* MoRu (space group Pmma): DFT-PBEsol (remark: doubtful) average band velocity magnitude at E$_F$ 3.600 10⁵ m/s
* MgZn$_3$S$_2$Se$_2$ (space group #160), [0001] axis strained uniaxially by +0.5%: GW (G₀W₀@r2SCAN) calculated minimum direct band gap 2.901 eV
* LuScN2 (space group R3m): PET-MAD-S 1.6 (machine-learned potential) Hill shear modulus 158.1 GPa, Young's modulus (Voigt–Reuss–Hill average) 366.9 GPa, single-crystal elastic constant C11 386.6 GPa, single-crystal elastic constant C12 75.45 GPa, single-crystal elastic constant C13 75.11 GPa, single-crystal elastic constant C33 397.7 GPa
* HfNi$_2$As$_2$ (space group #164): DFT-r2SCAN ρ$_{0λ}$ along c 11.11 10⁻¹⁶ Ω m²
* B2 MnPd: PBEsol+SOC (remark: not the ground state) density of electronic states g(E) within roughly 0.2 eV on either side of the Fermi level 0.579 states/eV per atom, maximum local spin moment 3.915 μ_B, maximum on-site orbital magnetic moment (absolute value) 0.027 μ_B; vs measured: MnPd (CuAuI type, P4/mmm): ordered moment = 4.4 μB (for Mn, 298 K, neutron diffraction)
* LaAgO$_3$ (space group #40): DFT-r2SCAN crystal density 6.521 g cm⁻³, mean NN distance 2.078 Å, cell length a 5.700 Å, unit-cell edge length b 13.13 Å, c-axis lattice parameter 4.011 Å, average distance between Ag and its 4 nearest neighbours 1.994 Å
* ordered Cd$_{0.5}$Hg$_{0.5}$Se (space group #156), superlattice, 3/3 stacking: PET-OMAD-S (machine-learned potential) lattice thermal conductivity at 300 K, averaged over x, y and z 0.815 W/(m·K), in-plane (⊥ c) lattice thermal conductivity at 300 K 0.914 W/(m·K), c-axis component of the lattice thermal conductivity tensor at 300 K 0.617 W/(m·K), isotopically pure lattice thermal conductivity κ$_{pure}$ at 300 K, averaged over x, y and z 0.820 W/(m·K)
* Zr$_3$Se$_5$Te (space group #156): BEEF-vdW density of electronic states g(E) within roughly 0.2 eV on either side of the Fermi level 0.196 states/eV per atom